Computed values

When the reaction Si-O + H2O → Si-OH + H-O of one molecule with one Si-O bond in amorphous CaMgSi2O6 (at one 1.91 Å bond picked for a low product, with the attacked Si bonded to 5 O, and the leaving O to 2 Si and 1 Mg at angles of 93° and 138° to the bond) is calculated with transition-state theory on r²SCAN+rVV10 (remark: not checked against measurements; a learned potential made the glass; other bonds change too; the search is unsure in glasses with a metal; the highest of 2 saddles; no tunnelling or back reaction), the log₁₀ of the pseudo-first-order rate constant per bond in s⁻¹, in equilibrium with gas at 1 bar and 400 °C is 1.8 and the log₁₀ of the pseudo-first-order rate constant per bond in s⁻¹, in equilibrium with gas at 1 bar and 900 °C is 3.0.

We ran transition-state theory on r²SCAN+rVV10 on the reaction Si-CH3 + NH3 → Si-NH2 + CH4 of one molecule with one Si-CH3 bond in hydrogenated a-SiCN containing 39 atom % H (Si₃₆N₂₂C₂₈H₅₄ supercell) (for one representative 1.87 Å Si–C bond, attacked Si coordinated by 2 N and 2 C, leaving C by 3 H and 1 Si, at 107°, 111° and 115° to the breaking bond) (remark: not checked against measurements; the glass is a bond-switching model; other bonds change too; no tunnelling or back reaction) and found that its log₁₀ of the pseudo-first-order rate constant per bond in s⁻¹, in equilibrium with gas at 1 bar and 400 °C is -11.4 and its log₁₀ of the pseudo-first-order rate constant per bond in s⁻¹, in equilibrium with gas at 1 bar and 900 °C is -4.0.

When the reaction Si-H + HF → Si-F + H2 of one molecule with one Si-H bond in hydrogenated a-Si containing 10 atomic percent hydrogen (represented by H₁₂Si₁₀₈) (at one 1.49 Å bond picked as typical, with the attacked Si bonded to 2 H and 2 Si, and the leaving H to 1 Si) is calculated with transition-state theory on r²SCAN+rVV10 (remark: not checked against measurements; a learned potential made the glass; some cells of the glass have a lower form; may be several orders of magnitude too high; no tunnelling or back reaction), the log₁₀ of the pseudo-first-order rate constant per bond in s⁻¹, in equilibrium with gas at 1 bar and 25 °C is -14.5.

When the reaction Si-O + HF → Si-F + H-O of one molecule with one Si-O bond in amorphous Zn2SiO4 (at one 1.64 Å bond picked for a low transition state, with the attacked Si bonded to 4 O, and the leaving O to 1 Si and 2 Zn at angles of 108° and 125° to the bond) is calculated with transition-state theory on r²SCAN+rVV10 (remark: not checked against measurements; a learned potential made the glass; other bonds change too; may be several orders of magnitude too high; the search is unsure in glasses with a metal; rough, as the saddle's unstable mode wasn't resolved; includes a lasting rearrangement of the glass; a higher saddle may lie on the way; no tunnelling or back reaction), the log₁₀ of the pseudo-first-order rate constant per bond in s⁻¹, in equilibrium with gas at 1 bar and 25 °C is 2.0.

When the reaction Ti-O + H2O → Ti-OH + H-O of one molecule with one Ti-O bond in glassy SrTiO₃ (attack on Ti with 5 O ligands, at one bond of length 1.8 Å selected for a low TS, leaving O attached to 1 Ti and 3 Sr at 100°, 100° and 106° relative to the bond) is calculated with transition-state theory on r²SCAN+rVV10 (remark: not checked against measurements; a learned potential made the glass; other bonds change too; the search is unsure in glasses with a metal; rough, as the saddle's unstable mode wasn't resolved; the attacked bond doesn't fully break; a higher saddle may lie on the way; no tunnelling or back reaction), the log₁₀ of the pseudo-first-order rate constant per bond in s⁻¹, in equilibrium with gas at 1 bar and 400 °C is 8.8 and the log₁₀ of the pseudo-first-order rate constant per bond in s⁻¹, in equilibrium with gas at 1 bar and 900 °C is 7.1.

When the reaction Si-C + NH3 → Si-NH2 + H-C of one molecule with one Si-C bond in hydrogen-free silicon oxycarbide glass with 9 atomic percent carbon (simulated as Si₄₂C₁₀O₆₄) (at one 1.96 Å bond picked for a low product, with the attacked Si bonded to 3 O and 1 C, and the leaving C to 4 Si at angles of 105°, 106° and 127° to the bond) is calculated with transition-state theory on r²SCAN+rVV10 (remark: not checked against measurements; the glass is a bond-switching model; other bonds change too; may be several orders of magnitude too high; the highest of 3 saddles; a higher saddle may lie on the way; no tunnelling or back reaction), the log₁₀ of the pseudo-first-order rate constant per bond in s⁻¹, in equilibrium with gas at 1 bar and 25 °C is -23.9.

When the reaction Si-O + H2O → Si-OH + H-O of one molecule with one Si-O bond in amorphous Al2SiO5 (at one 1.66 Å bond picked as typical, with the attacked Si bonded to 4 O, and the leaving O to 1 Si and 2 Al at angles of 106° and 116° to the bond) is calculated with transition-state theory on r²SCAN+rVV10 (remark: not checked against measurements; a learned potential made the glass; other bonds change too; may be several orders of magnitude too high; the search is unsure in glasses with a metal; the highest of 2 saddles; rough, as the saddle's unstable mode wasn't resolved; the attacked bond doesn't fully break; a higher saddle may lie on the way; no tunnelling or back reaction), the log₁₀ of the pseudo-first-order rate constant per bond in s⁻¹, in equilibrium with gas at 1 bar and 25 °C is -22.5.

We ran transition-state theory on r²SCAN+rVV10 on the reaction P-O + NH3 → P-NH2 + H-O of one molecule with one P-O bond in borophosphosilicate glass with three B and two P to 14 Si (modelled as Si28B6P4O75) (at one 1.57 Å bond picked as typical, with the attacked P bonded to 4 O, and the leaving O to 1 P and 1 Si at an angle of 138° to the bond) (remark: not checked against measurements; the glass is a bond-switching model; other bonds change too; the highest of 2 saddles; the H passes by way of another atom; a higher saddle may lie on the way; no tunnelling or back reaction) and found that its log₁₀ of the pseudo-first-order rate constant per bond in s⁻¹, in equilibrium with gas at 1 bar and 400 °C is -6.0 and its log₁₀ of the pseudo-first-order rate constant per bond in s⁻¹, in equilibrium with gas at 1 bar and 900 °C is -1.4.

When the reaction Si-O + NH3 → Si-NH2 + H-O of one molecule with one Si-O bond in glassy MgSiO₃ (at one 1.56 Å bond picked for a low transition state and for a low product, with the attacked Si bonded to 4 O, and the leaving O to 1 Si and 1 Mg at an angle of 135° to the bond) is calculated with transition-state theory on r²SCAN+rVV10 (remark: not checked against measurements; a learned potential made the glass; other bonds change too; may be several orders of magnitude too high; the search is unsure in glasses with a metal; the attacked bond doesn't fully break; a higher saddle may lie on the way; no tunnelling or back reaction), the log₁₀ of the pseudo-first-order rate constant per bond in s⁻¹, in equilibrium with gas at 1 bar and 25 °C is -11.6.

We ran transition-state theory on r²SCAN+rVV10 on the reaction Al-O + NH3 → Al-NH2 + H-O of one molecule with one Al-O bond in glassy HfAl₂O₅ (at one 1.83 Å bond picked for a low transition state and for a low product, with the attacked Al bonded to 4 O, and the leaving O to 2 Al and 1 Hf at angles of 109° and 132° to the bond) (remark: not checked against measurements; a learned potential made the glass; other bonds change too; may be several orders of magnitude too high; the search is unsure in glasses with a metal; no tunnelling or back reaction) and found that its log₁₀ of the pseudo-first-order rate constant per bond in s⁻¹, in equilibrium with gas at 1 bar and 25 °C is -17.2.

We ran transition-state theory on r²SCAN+rVV10 on the reaction Si-O + NH3 → Si-NH2 + H-O of one molecule with one Si-O bond in FSG dielectric (SiOF) with [F] = 7 at.% (Si₃₆F₈O₆₈) (for a single 1.61 Å bond selected for its low transition-state energy, attacked Si coordinated by 1 F and 3 O, leaving O by 2 Si, Si–O–Si angle 135°) (remark: not checked against measurements; the glass is a bond-switching model; other bonds change too; no tunnelling or back reaction) and found that its log₁₀ of the pseudo-first-order rate constant per bond in s⁻¹, in equilibrium with gas at 1 bar and 400 °C is -0.5 and its log₁₀ of the pseudo-first-order rate constant per bond in s⁻¹, in equilibrium with gas at 1 bar and 900 °C is 1.7.

We ran transition-state theory on r²SCAN+rVV10 on the reaction Ga-O + H2O → Ga-OH + H-O of one molecule with one Ga-O bond in amorphous Ga2O3 (at one 1.79 Å bond picked for a low product, with the attacked Ga bonded to 4 O, and the leaving O to 2 Ga at an angle of 103° to the bond) (remark: not checked against measurements; a learned potential made the glass; other bonds change too; the search is unsure in glasses with a metal; the attacked bond doesn't fully break; no tunnelling or back reaction) and found that its log₁₀ of the pseudo-first-order rate constant per bond in s⁻¹, in equilibrium with gas at 1 bar and 400 °C is 8.3 and its log₁₀ of the pseudo-first-order rate constant per bond in s⁻¹, in equilibrium with gas at 1 bar and 900 °C is 7.2.

We ran transition-state theory on r²SCAN+rVV10 on the reaction Si-O + H2O → Si-OH + H-O of one molecule with one Si-O bond in glassy ZrSiO₄ (single site chosen for a low-energy product: bond length 1.62 Å, Si under attack bound to 4 O, departing O bound to 1 Si and 2 Zr with angles of 90° and 171° to that bond) (remark: not checked against measurements; a learned potential made the glass; other bonds change too; the search is unsure in glasses with a metal; the attacked bond doesn't fully break; a higher saddle may lie on the way; no tunnelling or back reaction) and found that its log₁₀ of the pseudo-first-order rate constant per bond in s⁻¹, in equilibrium with gas at 1 bar and 400 °C is 3.0 and its log₁₀ of the pseudo-first-order rate constant per bond in s⁻¹, in equilibrium with gas at 1 bar and 900 °C is 3.9.

We ran transition-state theory on r²SCAN+rVV10 on the reaction Si-N + H2O → Si-OH + H-N of one molecule with one Si-N bond in glassy Hf₂Si₂O₅N₂ (for one typical Si–N bond of length 1.7 Å, Si bound to 2 O and 2 N, departing N bound to 3 Si, Si–N–Si angles of 122° and 123° to this bond) (remark: not checked against measurements; a learned potential made the glass; other bonds change too; may be several orders of magnitude too high; the search is unsure in glasses with a metal; the highest of 2 saddles; rough, as the saddle's unstable mode wasn't resolved; the attacked bond doesn't fully break; a higher saddle may lie on the way; no tunnelling or back reaction) and found that its log₁₀ of the pseudo-first-order rate constant per bond in s⁻¹, in equilibrium with gas at 1 bar and 25 °C is -33.6.

We ran transition-state theory on r²SCAN+rVV10 on the reaction Si-N + H2O → Si-OH + H-N of one molecule with one Si-N bond in non-crystalline SiBCN with 8 atom % H (represented by Si₂₈B₂₄N₅₄C₈H₁₀) (single typical site: bond length 1.72 Å, Si under attack with 3 N and 1 C neighbors, departing N with 1 B and 2 Si neighbors at 108° and 117° to the bond) (remark: not checked against measurements; the glass is a bond-switching model; other bonds change too; this glass's gap and easiest reactions may be those of defects; the attacked bond doesn't fully break; no tunnelling or back reaction) and found that its log₁₀ of the pseudo-first-order rate constant per bond in s⁻¹, in equilibrium with gas at 1 bar and 400 °C is -19.6 and its log₁₀ of the pseudo-first-order rate constant per bond in s⁻¹, in equilibrium with gas at 1 bar and 900 °C is -9.4.

When the reaction Al-O + H2 → Al-H + H-O of one molecule with one Al-O bond in glassy Al₂O₃ (one bond chosen as representative, 1.79 Å long, coordination 5 O at the attacked Al and 3 Al at the leaving O, angles to the bond at that O 121° and 129°) is calculated with transition-state theory on r²SCAN+rVV10 (remark: not checked against measurements; a learned potential made the glass; the search is unsure in glasses with a metal; rough, as the saddle's unstable mode wasn't resolved; the attacked bond doesn't fully break; a higher saddle may lie on the way; no tunnelling or back reaction), the log₁₀ of the pseudo-first-order rate constant per bond in s⁻¹, in equilibrium with gas at 1 bar and 400 °C is -14.9 and the log₁₀ of the pseudo-first-order rate constant per bond in s⁻¹, in equilibrium with gas at 1 bar and 900 °C is -6.0.